Calculated properties

## BGaAlP₃ (No. 156)
r²SCAN results
hole effective mass (harmonic mean over directions): 0.294 m₀

## GaAlPSb (P-4m2)
PBEsol results
hole effective mass (harmonic mean over directions): 0.150 m₀
G_VRH: 37.37 GPa
isotropic Young's modulus in the Voigt–Reuss–Hill (VRH) scheme: 94.38 GPa
C11: 124.7 GPa
C12: 25.52 GPa

## Li₂TiCl₆ (No. 148)
r2SCAN+D3(BJ) results
hole effective mass (harmonic mean over directions): 1.352 m₀

## ordered Sc₀.₈Ga₀.₂N (No. 166)
PBEsol results
remark: doubtful: the gap is so narrow that the bands may be inverted
hole effective mass (harmonic mean over directions): 0.640 m₀

## GaNbO₄ (No. 82)
LDA results
remark: doubtful
hole effective mass (harmonic mean over directions): 3.718 m₀

## MnZnS₂ (No. 115)
r²SCAN results
hole effective mass (harmonic mean over directions): 1.687 m₀
highest spin moment of any atom: 4.103 μ_B

## Rb4ZnSb2 (R-3m)
r²SCAN results
remark: doubtful
hole effective mass (harmonic mean over directions): 1.984 m₀

## YInO2S (P4mm)
vdW-DF3-opt2 results
remark: doubtful
hole effective mass (harmonic mean over directions): 0.671 m₀

## Sn₃S₂BrCl (No. 8)
LDA results
remark: doubtful: it relaxed to a cell whose proportions differ from the given one's by over 8%
hole effective mass (harmonic mean over directions): 0.343 m₀

## Be₂Ge₂PAs₃ (No. 5)
SCAN+rVV10 results
hole effective mass (harmonic mean over directions): 0.200 m₀

## KGe₂H₃O₅ (No. 1)
r2SCAN+D3(BJ) results
remark: doubtful
hole effective mass (harmonic mean over directions): 2.771 m₀

## Cd3ZnSe4 (P-4m2)
MS1 results
hole effective mass (harmonic mean over directions): 0.229 m₀

## Ca₂In₂I₃Cl₃ (No. 8)
WC results
remark: doubtful
hole effective mass (harmonic mean over directions): 0.909 m₀

## LaInSe₂ (No. 31)
AM05 results
hole effective mass (harmonic mean over directions): 0.269 m₀

## LaAgSe2 (P2/m)
PBEsol results
hole effective mass (harmonic mean over directions): 0.452 m₀
G_VRH: 16.52 GPa
isotropic Young's modulus in the Voigt–Reuss–Hill (VRH) scheme: 44.49 GPa
Poisson's ratio ν_H in the Hill approximation: 0.347
longitudinal wave speed c_L in a polycrystal: 3.396 km s⁻¹

## Cd₅MgS₄TeSe (No. 6)
r²SCAN results
hole effective mass (harmonic mean over directions): 0.454 m₀
Γ-point frequency of the computational cell's topmost phonon branch: 330.2 1/cm
formation energy referenced to the Pmm2 phases of Cd₅MgS₄Se₂ and Cd₅MgS₄Te₂: 0.645 meV per atom

## SrCaI3Br (C2/m)
r²SCAN results
hole effective mass (harmonic mean over directions): 0.915 m₀

## BeCdZn2S4 (Cm)
r²SCAN results
hole effective mass (harmonic mean over directions): 0.504 m₀

## Pb₃CdSnTe₅ (No. 160)
PBEsol results
remark: doubtful: the gap is so narrow that the bands may be inverted
hole effective mass (harmonic mean over directions): 0.173 m₀

## Au3SiF7 (Cm)
PBEsol results
remark: doubtful
hole effective mass (harmonic mean over directions): 1.462 m₀

## AgAl2S3I (Cm)
mTASK results
remark: doubtful
hole effective mass (harmonic mean over directions): 1.232 m₀

## SrGa₄S₇ (No. 15)
PBEsol results
hole effective mass (harmonic mean over directions): 1.373 m₀
G_VRH: 18.21 GPa
isotropic Young's modulus in the Voigt–Reuss–Hill (VRH) scheme: 47.09 GPa
Poisson's ratio ν_H in the Hill approximation: 0.293
longitudinal wave speed c_L in a polycrystal: 4.274 km s⁻¹

## Mg2Zn2STe3 (Pmm2)
r2SCAN-L results
hole effective mass (harmonic mean over directions): 0.543 m₀

## Sc₂NbVO₇ (No. 8)
HSE06 results
hole effective mass (harmonic mean over directions): 3.039 m₀
G_VRH: 49.44 GPa
isotropic Young's modulus in the Voigt–Reuss–Hill (VRH) scheme: 132.2 GPa
Γ-point frequency of the computational cell's topmost phonon branch: 943.0 1/cm
highest spin moment of any atom: 1.544 μ_B
Poisson's ratio ν_H in the Hill approximation: 0.338

## Be₂Zn₃S₃Se₂ (No. 160)
r2SCAN+D3(BJ) results
hole effective mass (harmonic mean over directions): 0.487 m₀

## In₂SnF₄ (No. 139)
r2SCAN+rVV10 results
hole effective mass (harmonic mean over directions): 1.032 m₀
G_VRH: 17.29 GPa
isotropic Young's modulus in the Voigt–Reuss–Hill (VRH) scheme: 44.46 GPa
C11: 55.54 GPa
C12: 37.36 GPa

## LiTaOsSi (F-43m)
PBEsol results
hole effective mass (harmonic mean over directions): 0.497 m₀
G_VRH: 102.5 GPa
isotropic Young's modulus in the Voigt–Reuss–Hill (VRH) scheme: 265.9 GPa
C11: 300.2 GPa
C12: 177.0 GPa

## Mg₂Ga₂S₂Se₃ (No. 164)
rVV10 results
remark: doubtful: the gap is so narrow that the bands may be inverted
hole effective mass (harmonic mean over directions): 0.413 m₀

## BaSbH (No. 160)
r²SCAN results
hole effective mass (harmonic mean over directions): 0.271 m₀

## RbBaAs (No. 194)
PBEsol results
hole effective mass (harmonic mean over directions): 0.176 m₀
G_VRH: 18.20 GPa
isotropic Young's modulus in the Voigt–Reuss–Hill (VRH) scheme: 44.79 GPa
C11: 53.23 GPa
C12: 24.35 GPa

## MgLu2SiO6 (I4/m)
PBEsol results
remark: doubtful
hole effective mass (harmonic mean over directions): 2.058 m₀

## RuAsP (No. 31)
PBEsol results
remark: doubtful
hole effective mass (harmonic mean over directions): 0.310 m₀